First-principles data

| formula | space group | case | theory | remark | ²⁹Si isotropic hf coupling (A_xx + A_yy + A_zz)/3 [MHz] | anisotropic ²⁹Si hyperfine constant b (A∥ = a + 2b) [MHz] |
|---|---|---|---|---|---|---|
| 4H-SiC | P63mc | Cl on C's site next to Ga on Si's site, 4H polytype, charge -1, spin 1/2, on the hexagonal site of C and the hexagonal site of Si, about C1 symmetry, nucleus: Si with 3 C at 1.83 to 1.84 Å, 1 Cl at 2.45 Å and 3 Si at 2.63 to 2.64 Å, with the most spin | DD-PBE0 on HSE06 geometries | the isotropic part lacks core polarization | -96.7 | -41.2 |
| Si | - | substitutional Te paired with substitutional Al, charge 0, spin 1/2, about C3v symmetry, nucleus: Si with 4 Si at 2.36 Å, 4.26 Å from the atom with the most spin, mean of 3 alike | r²SCAN on HSE06 geometries | the cell is far too small for this state; rough, as it's sensitive to the k-mesh; the isotropic part lacks core polarization | -13.2 | 0.10 |